Simulation summary

compound	symmetry	system	method	remark	result
bismuth iron chromium oxide	R3	-	r²SCAN+U	-	mean atomic volume 12 Å^3/atom
Ru₂VO₆	P4₂/mnm	-	r²SCAN+U	-	E_f -1.7 eV atom⁻¹
Mn₂SiTeF₆	C2	-	r²SCAN+U	-	mean atomic volume 17 Å^3/atom
AcNi₂Ge	R3̄m	-	anisotropic Eliashberg theory in r²SCAN	-	anisotropic Eliashberg T_c (r2SCAN) 0.0 K
Hf2TeSe	P-6m2	-	r2SCAN meta-GGA	-	net magnetization 0.0 μB per atom
LiMn₂Pd₃	Pmma	compare: mixture	BEEF-vdW	-	E_f (BEEF-vdW) -0.415 eV atom⁻¹; formation energy uncertainty from the BEEF-vdW ensemble 0.145 eV atom⁻¹; uncertainty in the energy above the competing-phase mixture 5 meV atom⁻¹; proportion of ensemble members predicting it to be more stable than the competing-phase mixture 66 %
Hf₂TiN	Immm	(001) slab	r2SCAN meta-GGA	-	WF 3.4 eV
CuAuSe	Cmcm	-	r²SCAN+rVV10	-	density ρ 9.55 g/cm3; ΔE vs. competing phases 92 meV atom⁻¹; cohesive energy (E_coh) 3.58 eV atom⁻¹; DOS(E_F) 0.04 per eV per atom
CoNi₄PdB₂	Pmn2₁	-	DFT (PBEsol)	-	E_f -0.2 eV atom⁻¹
Cr₂VTe₃	P6₃/mcm	(213̄0) slab	r²SCAN+rVV10	-	WF 4.7 eV
PbTi₁₁N₁₁	P4/nmm	no spin	r2SCAN meta-GGA	-	calculated band gap 0.0 eV
Cr₂Au₂C	P3̄m1	double counting: fixed, bands: r2scan, kelvin: 600	r²SCAN+DMFT at 600 K with a fixed double counting	-	magnetic-ion character at the poorer band edge in DMFT, set to 0 if gapless or if a wide band determines the gap 0.00 %
Co₂Zn	P3̄m1	(011̄1) slab	r²SCAN+rVV10	-	WF 5.0 eV
NiGe6	P-3m1	-	r2SCAN meta-GGA	-	E_f 0.0 eV atom⁻¹
Y₂PtO₅	P2₁/c	no spin	r2SCAN meta-GGA	-	E_f -2.7 eV atom⁻¹
CaTm4OsTe4	I4/m	-	r²SCAN+rVV10	4f moments left out	net magnetization 0.0 μB per atom
Nb₂MoZn₆	P6₃/mmc	-	r2SCAN meta-GGA	-	density ρ 8.67 g/cm3; DOS(E_F) 0.39 per eV per atom
MnZnAl₂	P4/mmm	-	r2SCAN meta-GGA	-	mean atomic volume 14 Å^3/atom
AlCr₂TiN₄	R3̄m	-	r2SCAN meta-GGA	-	mean atomic volume 9 Å^3/atom
ScHfPt₆	R3̄m	-	r2SCAN meta-GGA	-	density ρ 18.12 g/cm3; ΔE vs. competing phases 30 meV atom⁻¹; cohesive energy (E_coh) 6.68 eV atom⁻¹; DOS(E_F) 0.58 per eV per atom
MnRhB	Pnma	(011) slab	r2SCAN meta-GGA	-	surface formation energy 2.1 J/m^2
BaCuTaTe₄	I222	-	r2SCAN meta-GGA	-	net magnetization 0.0 μB per atom
Mn₅SiO₁₂	Cmmm	-	r²SCAN+U	-	density ρ 5.08 g/cm3; ΔE vs. competing phases 40 meV atom⁻¹
Fe₈Co₂Al₉Si	P4/m	-	r2SCAN meta-GGA	-	net magnetization 0.0 μB per atom